Simulation summary

zinc-blende Si<sub>0.5</sub>Ge<sub>0.5</sub> [F-43m], complex formed by an O interstitial and a H interstitial, ordered phase of the alloy, minimum-energy defect configuration at each q by r²SCAN (remark: not checked against measurements) -> lowest diagonal component of the elastic dipole tensor in its principal axes, for charge state -1 and a Fermi level at the valence band edge (positive if it swells the crystal) 1.1 eV, P<sub>2</sub> (principal elastic dipole components ordered P<sub>1</sub> ≤ P<sub>2</sub> ≤ P<sub>3</sub>, positive = expansive), q = -1, E<sub>F</sub> = E<sub>VBM</sub> 2.4 eV, maximum principal elastic dipole, charge -1, E<sub>F</sub> − E<sub>VBM</sub> = 0 (positive for expansion) 14.7 eV